Simulation summary

Crystal & Symmetry & Method & Calculated band gap in the presence of spin-orbit coupling [eV] \\
\hline
PRuTa & Pnma, orthorhombic & r2SCAN & 0.00 \\
O$_{3}$SrTa & Pnma, orthorhombic & r2SCAN & 0.00 \\
LuPPt & P$\bar{6}$m2, hexagonal & r2SCAN & 0.00 \\
Pd$_{3}$Te$_{2}$ & Cmcm, orthorhombic & r2SCAN & 0.00 \\
AsCdGePSn & P1, triclinic & r2SCAN & 0.00 \\
PbYb & P4/mmm, tetragonal & r2SCAN & 0.00 \\
Cu$_{6}$NbS$_{8}$Ta & P$\bar{4}$m2, tetragonal & r2SCAN & 1.84 \\
AgHg$_{2}$InSe$_{4}$ & Cm, monoclinic & r2SCAN+rVV10 & 0.00 \\
Ba$_{4}$Bi$_{3}$O$_{10}$ & I4/mmm, tetragonal & r2SCAN & 0.00 \\
HfI$_{3}$ & P6$_{3}$/mcm, hexagonal & r2SCAN+rVV10 & 0.00 \\
CaPt2AlSi & P4/nmm & r2SCAN & 0.00 \\
Ba$_{4}$La$_{2}$O$_{12}$RuSb & C2/m, monoclinic & r2SCAN & 1.54 \\